crystal, space group, case, functional, remark, result
ScFe2CP, Cmcm, "neutral vacancy on the Fe sublattice (V_Fe), calculated in a cell of 30 atoms", HSE, -, density of states within about 0.4 eV of the Fermi level 0.291 states/eV per atom
CaPt2AlSi, P4/nmm, -, GGA-PBEsol, -, density of states within about 0.4 eV of the Fermi level 0.537 states/eV per atom
HfTi2N, Cmmm, "Si atom occupying a Ti lattice site (Si_Ti), 1 of 18 replaced", HSE, -, density of states within about 0.4 eV of the Fermi level 0.364 states/eV per atom
ZrCuGaGe, P4/nmm, "neutral vacancy on the Ge sublattice (V_Ge), calculated in a cell of 32 atoms", HSE, -, density of states within about 0.4 eV of the Fermi level 0.438 states/eV per atom
ScHfPd4Ga2, P-6m2, "neutral vacancy on the Ga sublattice (V_Ga), calculated in a cell of 32 atoms", DFT-LDA, -, density of states within about 0.4 eV of the Fermi level 0.543 states/eV per atom
V2FeS4, Pm, -, SCAN+rVV10, -, density of states within about 0.4 eV of the Fermi level 0.543 states/eV per atom
Nb14ZnSn, P4/mmm, "Zr substituting for Nb (site 1 of 5), 1 in 28", GGA-PBEsol, -, density of states within about 0.4 eV of the Fermi level 1.047 states/eV per atom
CoNi4Si10, C2/m, "Sb atom occupying a Si lattice site (Sb_Si) (site 1 of 5), 1 of 30 replaced", HSE, -, density of states within about 0.4 eV of the Fermi level 0.187 states/eV per atom
TiV3In2C2, P3m1, "Mn atom occupying a Ti lattice site (Mn_Ti), 1 of 4 replaced", mBEEF, doubtful, density of states within about 0.4 eV of the Fermi level 0.572 states/eV per atom; spin polarisation near the Fermi level -0.46 %; net spin moment of the cell 3.735 μB; largest spin moment on one atom 3.000 μB
Ti8MnWCo2, C2/m, -, HSE, -, density of states within about 0.4 eV of the Fermi level 0.802 states/eV per atom
TiCuAl6, Cmmm, "neutral vacancy on the Ti sublattice (V_Ti), calculated in a cell of 32 atoms", r2SCAN+rVV10, -, density of states within about 0.4 eV of the Fermi level 0.375 states/eV per atom
HfNi4Al3, R-3m, "neutral vacancy on the Ni sublattice (V_Ni) (next to 5 Al, 3 Hf and 6 Ni), calculated in a cell of 32 atoms", HSE12, -, density of states within about 0.4 eV of the Fermi level 0.341 states/eV per atom
FeCoAs4, P2/m, "Si atom occupying an As lattice site (Si_As) (next to 1 As, 2 Co and 1 Fe), 1 of 16 replaced", GGA-PBEsol, "doubtful: the average over energy may be far from the value at the Fermi level itself, and can even change the other way", density of states within about 0.4 eV of the Fermi level 0.381 states/eV per atom
BaMg2Ge2, I4/mmm, "Li substituting for Mg, 1 in 10", GGA-PBEsol, -, density of states within about 0.4 eV of the Fermi level 0.323 states/eV per atom
ScCoCuSn, F-43m, -, GGA-PBEsol, -, density of states within about 0.4 eV of the Fermi level 0.714 states/eV per atom
PtCuAg4, C2/m, -, r²SCAN, -, density of states within about 0.4 eV of the Fermi level 0.307 states/eV per atom; energy of mixing from PtCu5 and PtAg5 in the C2/m structure 66.44 meV/atom
Ti2MnTe6, -, "As substituting for Te (next to 2 Mn and 1 Ti) in a sheet, 1 in 18", mBEEF, -, density of states within about 0.4 eV of the Fermi level 0.343 states/eV per atom; largest spin moment on one atom 3.534 μB
Ti3Mo2Al, P4/mmm, "neutral N interstitial, 24-atom cell", GGA-PBEsol, -, density of states within about 0.4 eV of the Fermi level 0.910 states/eV per atom
CuTeSe, P2_13, -, HSEsol, -, density of states within about 0.4 eV of the Fermi level 0.508 states/eV per atom
Pt2Al, Pnma, "Sn atom occupying a Pt lattice site (Sn_Pt) (site 1 of 2), 1 of 16 replaced", HISS, -, density of states within about 0.4 eV of the Fermi level 0.207 states/eV per atom
CoNiInSb, Pmma, "neutral antisite Co on the Sb sublattice (Co_Sb), calculated in a cell of 32 atoms", SOGGA11, -, density of states within about 0.4 eV of the Fermi level 0.828 states/eV per atom; spin polarisation near the Fermi level -35.04 %; net spin moment of the cell 8.392 μB; largest spin moment on one atom 1.900 μB
SrMgZnGe2, I-4m2, "neutral antisite Ge on the Zn sublattice (Ge_Zn), calculated in a cell of 25 atoms", GGA-PBEsol, -, density of states within about 0.4 eV of the Fermi level 0.362 states/eV per atom
CaMnSb2, P4/nmm, "neutral vacancy on the Sb sublattice (V_Sb) (8-fold site), calculated in a cell of 32 atoms", r2SCAN+rVV10, not the ground state, density of states within about 0.4 eV of the Fermi level 0.525 states/eV per atom; spin polarisation near the Fermi level -18.16 %; net spin moment of the cell 36.18 μB; largest spin moment on one atom 4.358 μB
NiAs-type PtSn, P6_3/mmc, "Mn atom occupying a Pt lattice site (Mn_Pt), 25% Mn doping", r²SCAN, -, density of states within about 0.4 eV of the Fermi level 0.380 states/eV per atom; spin polarisation near the Fermi level 0.95 %; net spin moment of the cell 3.423 μB; largest spin moment on one atom 3.794 μB
Ta2AlC MAX phase, -, "Sc atom occupying a Ta lattice site (Sc_Ta), 1 of 16 replaced", rMS-RPBEl, -, density of states within about 0.4 eV of the Fermi level 0.294 states/eV per atom
Sn2GeSi9, P3m1, "neutral vacancy on the Si sublattice (V_Si) (site 3 of 9), calculated in a cell of 48 atoms", r²SCAN, -, density of states within about 0.4 eV of the Fermi level 0.163 states/eV per atom
Pd3SbO8, R-3m, "neutral O vacancy (next to 2 Pd and 1 Sb), 24-atom cell", HSE, "doubtful: the average over energy may be far from the value at the Fermi level itself, and can even change the other way", density of states within about 0.4 eV of the Fermi level 0.080 states/eV per atom
Ti6PtGe2, P-62m, "neutral vacancy on the Ge sublattice (V_Ge), calculated in a cell of 27 atoms", BEEF-vdW, -, density of states within about 0.4 eV of the Fermi level 1.172 states/eV per atom
ordered Sn0.5Ge0.5, P-4m2, "Si atom occupying a Sn lattice site (Si_Sn) (site 1 of 2), 1 of 16 replaced", vdW-DF-cx, -, density of states within about 0.4 eV of the Fermi level 0.130 states/eV per atom
Ta2GaC MAX phase, P63/mmc, "Pb substituting for Ta, 1 in 16", r2SCAN+rVV10, -, density of states within about 0.4 eV of the Fermi level 0.353 states/eV per atom
ThBrCl, P21/m, "I substituting for Br, 1 in 8", rMS-RPBEl, -, density of states within about 0.4 eV of the Fermi level 0.454 states/eV per atom
Ba5Ga5Si, P-6m2, "neutral Si interstitial, 33-atom cell", r2SCAN+SOC, -, density of states within about 0.4 eV of the Fermi level 0.408 states/eV per atom